| Formula | Space group | Case | Method | Calculated lowest direct bandgap [eV] |
|---|---|---|---|---|
| ordered In0.4Ga0.4Al0.2Sb | C2221 | -0.5% biaxial strain parallel to (001) | HSE | 0.764 |